Calculated properties

[r2SCAN + T-matrix and Boltzmann transport] β-SiC, substitutional tellurium impurity at the carbon site, defect charge +2, concentration 1e20 cm⁻³, carrier-phonon scattering not included (remark: this method missed its lab check on dopants that give free carriers; the defect's scattering is probably a little low; may not be converged in the phonon mesh): lattice thermal conductivity (LTC) at T = 200 K = 226 W/m-K, lattice thermal conductivity (LTC) at T = 400 K = 147 W/m-K, lattice thermal conductivity (LTC) at T = 600 K = 110 W/m-K